DFT results

LiAgReI6 (R3, No. 146), 2D sheet, 1-layer-thick film / DFT (r2SCAN) / net moment 0.33 μB/atom
HfVSe2Te2 (Pm, No. 6), 2D sheet, 1-layer-thick film / PBE+D3(BJ) / mean distance to the nearest neighbour 2.622 Å / height between the outermost atoms 3.447 Å / lattice constant a 3.648 Å / lattice constant b 6.269 Å
BaSbBr (Fdd2, No. 43), (010) surface, t_film = 10.2 Å / PW91 / electron affinity 3.21 eV
β-Si3N4 (P63/m), neutral Si vacancy, 28-atom cell, N-rich / DFT (LDA) (remark: doubtful: it includes the strain energy of another functional's geometry) / defect formation energy 8.59 eV
GdSc2InO6 (P-3m1, No. 164) / DFT (r2SCAN) / mean electron mass 0.69 m_e
WMoO6 (Pmn21, No. 31), 2D sheet, 2 layers thick / rev-vdW-DF2 / ionization energy 9.02 eV
In, (0001) film, about 14 Å thick, with Bi for the outermost In / DFT (PBE) / mean distance to the nearest neighbour 3.353 Å / height between the outermost atoms 11.35 Å / distance from a replaced site to the nearest atom of the rest of the film 3.391 Å
Cd5SeTe4 (R3m, No. 160) / DFT (PBEsol) / volume 33.0 Å³/atom
Fe2NiB3 (Cmcm), Mn substituting for Fe (site 1 of 2), 12.5% Mn / r2SCAN+rVV10 / density of states within about 0.4 eV of the Fermi level 0.394 states/eV per atom / spin polarisation near the Fermi level -25.79 % / net spin moment of the cell 14.11 μB / largest spin moment on one atom 2.069 μB
Ga2PSb (P3m1) / PW91 / computed band gap 0.00 eV
HfTa2C3 (P-3m1) / PET-MAD-S 1.6 (machine-learned potential) (remark: without LO-TO splitting) / top optical phonon 625 cm-1
monoclinic Ga2Se3, (010) surface, t_film = 5.8 Å / HSE06@PBE / ionization energy 6.10 eV